Computed values

initially bare Ag(111), after adsorbing 10.4 H per nm², 0.86 nm² cell
functional: r²SCAN+rVV10
remark: from a provisional projection
average ICOHP(H–Ag) (added H at fcc site, bound to 3 Ag): -1.22 eV
ICOBI_avg(H–Ag) for fcc-hollow H adatoms each bound to 3 Ag: 0.17